r2SCAN+rVV10 gives the reaction O-SiCl3* + H → O-SiCl2* + HCl (ligand's removal by a hydrogen atom; following O-H* + SiCl4 → O-SiCl3* + HCl; the grafted Si is bonded to one O of the surface) on hydroxylated (101) surface of α-cristobalite SiO2, 4.9 OH nm⁻², all single silanols (lateral cell area of 1.63 nm²) a QTAIM (Bader) charge of the reacting Si atom at the transition state of 2.75 e, a QTAIM (Bader) charge of the reacting Cl atom at the transition state of -0.53 e and a QTAIM (Bader) charge of the reacting H atom at the transition state of 0.13 e. HISS predicts that Cl at an interstitial site in amorphous InGaZnO4 formed by cooling at 270 K/ps (where at charge -1 it settles as chloride, Cl forming 2.58 Å and 2.71 Å bonds to In, Fermi level at the bottom of the conduction band, ½Cl2 as the reference state) (remark: a learned potential made the glass; not checked against measurements; one site in one model) has a defect formation energy E^f[X^q] for q = -1 of -2.06 eV. r²SCAN predicts that Mg substituting for Al at the Σ3 (112)[1-10] symmetric tilt grain boundary in RuAl with the CsCl structure (1 solute atom per 0.87 nm²) (remark: not checked against measurements; the host has moments that may be an artifact) has a change in ideal work of separation per segregant atom, Rice-Wang thermodynamic model, segregant at its most favourable site on either fracture surface (negative if embrittling) of -0.83 eV, a solute-induced change in work of separation, with the solute at its most stable site on either fracture surface of -0.15 J/m2 and an energy to transfer the solute from a substitutional site in bulk RuAl to its most stable site on either fracture surface of -1.17 eV. RPBE on rescaled rev-vdW-DF2 geometries predicts that B in place of one Si atom 1.5 Å below the Si-terminated CoSi2(111) surface (remark: the same calculation in rev-vdW-DF2 missed its lab check on pure metals; the thin clean slab is slightly more stable with its upper planes slid) has a reaction energy of B-for-Si substitution by BH3 gas, with 3/2 H2(g) and solid Si as by-products of 0.58 eV.